Si(111)(2×2) + 15.6 H/nm², adsorbed on the bare adatom–rest-atom surface, removal of one surface atom as SiH2(g), 1.53 nm² slab cell
functional: r²SCAN+rVV10
remark: not checked against measurements; a rebuilt layer, which a real surface needn't reach; an upper bound
energy required for removal at the least strongly held site found, any ligands being taken from the surface: 2.91 eV

initially unpassivated copper (110) surface with oxygen adsorbed to an areal density of 8.4 atoms/nm², removal of one surface atom as Cu(g), 0.72 nm² slab cell
functional: rev-vdW-DF2//r²SCAN+rVV10
remark: not checked against measurements; a rebuilt layer, which a real surface needn't reach; an upper bound
energy required for removal at the least strongly held site found, any ligands being taken from the surface: 3.60 eV

initially unpassivated aluminum (111) surface with bromine adsorbed to an areal density of 3.6 atoms/nm², removal of one surface atom as AlBr(g), 0.83 nm² slab cell
functional: r²SCAN+rVV10
remark: not checked against measurements; an upper bound
energy required for removal at the least strongly held site found, any ligands being taken from the surface: 2.32 eV